Calculated properties

Within r2SCAN+rVV10, the band of the bend of OH bonded to Si (mixed with the Si-O stretch of OH bonded to Si; motion of the slab's own bonds; the 3rd highest in wavenumber of 3 such; 2 modes per cell) at the reacting site before the step Hf-O-H* + TiCl4 → Hf-O-TiCl3* + HCl (earlier: HfCl4 binds at O-H and loses Cl as HCl, then H2O replaces the grafted group's Cl with OH, releasing HCl (three times)) on α-cristobalite SiO₂(101) slab bearing 4.9 single silanols (≡Si-OH) per square nanometer of surface (1.6 nm² cell) (remark: such values missed their lab check in r2SCAN+rVV10) is found to have a harmonic wavenumber (intensity-weighted mean) of 891 cm-1.